Relaxed structures from a DFT study of RuCp2 adsorbed on bare Pd(111)

They can include metastable forms and reference structures, such as a clean host or a free molecule. Learned potentials proposed many of the starting structures, and made any amorphous part.

A slab (C10H10Pd64Ru), relaxed in r2SCAN+rVV10 with the first 32 atoms held:
85
Lattice="11.0037 0 0 -5.5019 9.5295 0 0 0 28" pbc="T T F"
Pd 0 1.589 5
Pd 2.751 1.589 5
Pd 5.503 1.589 5
Pd 8.254 1.589 5
Pd -1.375 3.971 5
Pd 1.375 3.971 5
Pd 4.127 3.971 5
Pd 6.878 3.971 5
Pd -2.751 6.354 5
Pd 0 6.354 5
Pd 2.751 6.354 5
Pd 5.503 6.354 5
Pd -4.127 8.736 5
Pd -1.375 8.736 5
Pd 1.375 8.736 5
Pd 4.127 8.736 5
Pd 1.375 0.794 7.246
Pd 4.127 0.794 7.246
Pd 6.878 0.794 7.246
Pd 9.629 0.794 7.246
Pd 0 3.177 7.246
Pd 2.751 3.177 7.246
Pd 5.503 3.177 7.246
Pd 8.254 3.177 7.246
Pd -1.375 5.559 7.246
Pd 1.375 5.559 7.246
Pd 4.127 5.559 7.246
Pd 6.878 5.559 7.246
Pd -2.751 7.942 7.246
Pd 0 7.942 7.246
Pd 2.751 7.942 7.246
Pd 5.503 7.942 7.246
Pd -1.349 2.363 9.493
Pd 1.376 2.363 9.485
Pd 4.129 2.37 9.472
Pd 6.893 2.384 9.498
Pd -2.748 4.76 9.487
Pd 0.01 4.758 9.471
Pd 2.759 4.759 9.472
Pd 5.507 4.752 9.48
Pd -1.368 7.141 9.478
Pd 1.374 7.142 9.475
Pd -4.122 7.158 9.516
Pd 4.106 7.176 9.485
Pd -2.755 9.511 9.504
Pd 0.003 9.524 9.472
Pd 2.763 9.523 9.506
Pd 5.507 9.499 9.522
Pd 2.79 1.562 11.726
Pd 5.51 1.566 11.737
Pd 8.241 1.587 11.72
Pd -1.337 3.943 11.719
Pd 1.391 3.935 11.727
Pd 4.118 3.922 11.742
Pd -2.679 6.331 11.749
Pd 0.026 6.324 11.745
Pd 2.724 6.3 11.732
Pd 5.421 6.303 11.663
Pd -1.339 8.71 11.749
Pd 1.363 8.714 11.732
Pd 0.043 1.534 11.784
Pd 6.893 3.988 11.797
Pd -4.066 8.677 11.922
Pd 4.099 8.664 11.89
C 9.754 0.177 13.844
C 0.062 0.814 13.75
Ru 6.7 6.115 13.755
H 7.564 3.13 13.857
C -4.443 9.273 13.9
H 8.832 0.721 14.029
C 4.42 8.315 14.058
H 0.244 1.802 14.179
H -3.471 9.519 14.321
C 7.301 4.026 14.418
H 3.624 7.665 14.4
C 5.857 8.035 14.36
H 5.084 3.842 14.661
H -1.731 5.054 14.688
C 5.996 4.373 14.894
C -2.788 5.013 14.909
H 5.981 7.941 15.446
C 6.126 5.497 15.757
C 7.502 5.898 15.772
H 5.313 5.97 16.285
H -3.074 6.719 16.326

A slab (C10H10Pd64Ru), relaxed in r2SCAN+rVV10 with the first 32 atoms held:
85
Lattice="11.0037 0 0 -5.5019 9.5295 0 0 0 28" pbc="T T F"
Pd 0 1.589 5
Pd 2.751 1.589 5
Pd 5.503 1.589 5
Pd 8.254 1.589 5
Pd -1.375 3.971 5
Pd 1.375 3.971 5
Pd 4.127 3.971 5
Pd 6.878 3.971 5
Pd -2.751 6.354 5
Pd 0 6.354 5
Pd 2.751 6.354 5
Pd 5.503 6.354 5
Pd -4.127 8.736 5
Pd -1.375 8.736 5
Pd 1.375 8.736 5
Pd 4.127 8.736 5
Pd 1.375 0.794 7.246
Pd 4.127 0.794 7.246
Pd 6.878 0.794 7.246
Pd 9.629 0.794 7.246
Pd 0 3.177 7.246
Pd 2.751 3.177 7.246
Pd 5.503 3.177 7.246
Pd 8.254 3.177 7.246
Pd -1.375 5.559 7.246
Pd 1.375 5.559 7.246
Pd 4.127 5.559 7.246
Pd 6.878 5.559 7.246
Pd -2.751 7.942 7.246
Pd 0 7.942 7.246
Pd 2.751 7.942 7.246
Pd 5.503 7.942 7.246
Pd 2.749 0.001 9.474
Pd 1.379 2.412 9.491
Pd 4.135 2.381 9.469
Pd 6.895 2.362 9.505
Pd 9.616 2.364 9.486
Pd 0 4.766 9.486
Pd 2.767 4.769 9.51
Pd 5.516 4.757 9.474
Pd 8.252 4.762 9.466
Pd -4.123 7.144 9.473
Pd -1.355 7.137 9.505
Pd 1.4 7.112 9.514
Pd 4.121 7.126 9.52
Pd -0.006 9.523 9.468
Pd 2.753 9.514 9.499
Pd 5.505 9.52 9.472
Pd 0.029 1.576 11.693
Pd 2.758 1.583 11.73
Pd 5.485 1.566 11.733
Pd 4.173 3.933 11.726
Pd 6.89 3.949 11.735
Pd -1.394 3.955 11.702
Pd -2.755 6.34 11.738
Pd -4.106 8.721 11.742
Pd 1.295 8.684 11.696
Pd 4.183 8.699 11.748
Pd 8.248 1.515 11.836
Pd 1.372 3.996 11.78
Pd 5.555 6.328 11.753
Pd -0.028 6.368 11.825
Pd -1.406 8.733 11.75
Pd 2.862 6.336 11.959
H 8.419 2.556 13.71
C 1.379 5.065 13.654
Ru 2.572 8.75 13.843
H 1.137 4.026 13.937
C 0.397 6.139 13.862
C 2.687 5.632 13.963
H -0.381 1.031 14.107
C 8.444 1.553 14.163
H 3.539 4.989 14.167
H -0.615 5.891 14.183
C 9.64 0.849 14.53
C 1.086 7.227 14.593
C 2.468 6.846 14.767
C 7.373 0.963 14.933
H 6.342 1.288 14.916
H 0.503 7.772 15.324
C 3.844 9.448 15.551
H 3.008 6.926 15.706
C 7.949 0.011 15.832
H 4.558 8.798 16.032
H 1.918 8.986 16.593

A slab (C10H10Pd64Ru), relaxed in rev-vdW-DF2 with the first 32 atoms held:
85
Lattice="11.0752 0 0 -5.5376 9.5914 0 0 0 28.182" pbc="T T F"
Pd 0 1.599 5.033
Pd 2.769 1.599 5.033
Pd 5.539 1.599 5.033
Pd 8.308 1.599 5.033
Pd -1.384 3.997 5.033
Pd 1.384 3.997 5.033
Pd 4.154 3.997 5.033
Pd 6.923 3.997 5.033
Pd -2.769 6.395 5.033
Pd 0 6.395 5.033
Pd 2.769 6.395 5.033
Pd 5.539 6.395 5.033
Pd -4.154 8.793 5.033
Pd -1.384 8.793 5.033
Pd 1.384 8.793 5.033
Pd 4.154 8.793 5.033
Pd 1.384 0.799 7.293
Pd 4.154 0.799 7.293
Pd 6.923 0.799 7.293
Pd 9.692 0.799 7.293
Pd 0 3.198 7.293
Pd 2.769 3.198 7.293
Pd 5.539 3.198 7.293
Pd 8.308 3.198 7.293
Pd -1.384 5.595 7.293
Pd 1.384 5.595 7.293
Pd 4.154 5.595 7.293
Pd 6.923 5.595 7.293
Pd -2.769 7.994 7.293
Pd 0 7.994 7.293
Pd 2.769 7.994 7.293
Pd 5.539 7.994 7.293
Pd 5.537 -0.001 9.532
Pd -1.362 2.381 9.547
Pd 1.383 2.382 9.542
Pd 4.152 2.388 9.532
Pd 0.008 4.793 9.53
Pd 2.775 4.795 9.532
Pd 5.54 4.788 9.539
Pd 8.306 4.794 9.542
Pd -1.38 7.193 9.538
Pd 1.381 7.193 9.534
Pd 4.132 7.227 9.55
Pd 6.932 2.403 9.554
Pd -4.155 7.208 9.579
Pd -2.78 9.573 9.569
Pd 2.779 9.588 9.564
Pd 5.542 9.563 9.583
Pd 5.442 6.343 11.748
Pd 0.039 1.551 11.843
Pd 2.802 1.577 11.797
Pd 5.542 1.586 11.809
Pd 8.29 1.609 11.786
Pd -1.35 3.975 11.783
Pd 1.395 3.968 11.798
Pd 4.138 3.954 11.81
Pd -2.689 6.377 11.806
Pd 0.026 6.373 11.816
Pd 2.734 6.351 11.807
Pd -1.35 8.778 11.823
Pd 1.369 8.78 11.802
Pd 6.93 4.026 11.861
Pd -4.098 8.726 12.026
Pd 4.124 8.734 11.971
C 0.031 0.878 13.832
Ru 6.783 6.274 13.83
C 9.797 0.222 13.925
H 7.65 3.282 13.956
C -4.494 9.412 13.999
H 8.863 0.76 14.11
C 4.446 8.421 14.153
H 0.197 1.876 14.262
H 2.017 0.086 14.424
C 7.393 4.185 14.521
H 3.654 7.759 14.508
C 5.889 8.17 14.465
H -1.695 5.218 14.75
H 5.173 3.989 14.812
C 6.094 4.529 15.021
C -2.756 5.182 14.986
H 6.017 8.075 15.558
C 6.237 5.67 15.865
C -3.46 6.08 15.852
H 5.426 6.148 16.408
H -3.022 6.913 16.396

A slab (C10H10Pd64Ru), relaxed in vdW-DF2 with the first 32 atoms held:
85
Lattice="11.5682 0 0 -5.7841 10.0183 0 0 0 29.4364" pbc="T T F"
Pd 0 1.671 5.257
Pd 2.892 1.671 5.257
Pd 5.785 1.671 5.257
Pd 8.677 1.671 5.257
Pd -1.446 4.175 5.257
Pd 1.445 4.175 5.257
Pd 4.339 4.175 5.257
Pd 7.231 4.175 5.257
Pd -2.892 6.68 5.257
Pd 0 6.68 5.257
Pd 2.892 6.68 5.257
Pd 5.785 6.68 5.257
Pd -4.339 9.184 5.257
Pd -1.446 9.184 5.257
Pd 1.445 9.184 5.257
Pd 4.339 9.184 5.257
Pd 1.445 0.835 7.618
Pd 4.339 0.835 7.618
Pd 7.231 0.835 7.618
Pd 10.123 0.835 7.618
Pd 0 3.34 7.618
Pd 2.892 3.34 7.618
Pd 5.785 3.34 7.618
Pd 8.677 3.34 7.618
Pd -1.446 5.844 7.618
Pd 1.445 5.844 7.618
Pd 4.339 5.844 7.618
Pd 7.231 5.844 7.618
Pd -2.892 8.349 7.618
Pd 0 8.349 7.618
Pd 2.892 8.349 7.618
Pd 5.785 8.349 7.618
Pd 4.333 2.501 9.949
Pd 7.232 2.501 9.937
Pd 0.006 5.009 9.945
Pd 8.672 5.013 9.942
Pd -1.419 2.484 9.959
Pd 1.443 2.488 9.964
Pd 2.896 5.013 9.952
Pd 5.776 5.026 9.957
Pd -1.449 7.515 9.968
Pd 1.447 7.508 9.958
Pd 4.332 7.544 10.016
Pd 7.212 7.539 10.029
Pd -2.914 9.995 10.009
Pd -0.007 10.013 9.953
Pd 2.907 10.002 9.98
Pd 5.789 9.989 10.012
Pd 2.94 1.664 12.312
Pd 5.786 1.657 12.327
Pd 8.632 1.688 12.262
Pd 1.451 4.149 12.312
Pd 4.33 4.143 12.333
Pd -1.428 4.158 12.282
Pd 7.218 4.167 12.29
Pd 2.861 6.624 12.345
Pd -2.838 6.66 12.31
Pd 0.019 6.656 12.338
Pd 1.427 9.163 12.321
Pd 0.034 1.619 12.361
Pd 5.723 6.615 12.384
Pd -1.401 9.174 12.362
Pd 4.297 9.106 12.503
Pd -4.248 9.141 12.662
C -0.043 0.963 14.464
Ru 7.24 6.904 14.499
C 10.229 0.284 14.584
H 9.281 0.802 14.653
H 8.726 4.197 14.681
C -4.798 9.975 14.715
H 0.095 1.995 14.784
C 4.65 8.944 14.882
H 1.95 0.251 15.112
H 3.873 8.264 15.202
C 6.101 8.723 15.18
C 8.289 4.955 15.313
H 6.172 4.26 15.539
H -1.574 6.377 15.626
C 6.935 4.986 15.77
C -2.603 6.116 15.815
H 6.234 8.575 16.254
C 6.782 6.141 16.598
C -3.525 6.839 16.634
H 5.878 6.428 17.11
H -3.306 7.74 17.185
